Task: estimate the r2SCAN+rVV10 result for the reaction N-Ti(C5H5)(NMe2)2* + NH3 → N-Ti(C5H5)(NH2)(NMe2)* + HNMe2 (co-reactant's ligand exchange; following N-H* + TiCp(NMe2)3 → N-Ti(C5H5)(NMe2)2* + HNMe2; the grafted Ti is bonded to one N of the surface) on TiN(111) terminated by a full NH layer at the next N lattice sites (0.93 nm² simulation cell).
Answer: Bader charge of the reacting Ti atom at the transition state 2.06 e and Bader charge of the reacting H atom at the transition state 0.50 e

Task: estimate the r2SCAN+rVV10 result for the reaction Si2Cl6 → SiCl3* + SiCl3* (dissociative adsorption; SiCl3 = trichlorosilyl) on anatase TiO2(101), bare (computational cell spanning 1.16 nm^2) (remark: charges from the smooth valence density).
Answer: Bader charge on the reacting Ti atom in the transition state 2.26 e and Bader charge on the reacting O atom in the transition state -1.48 e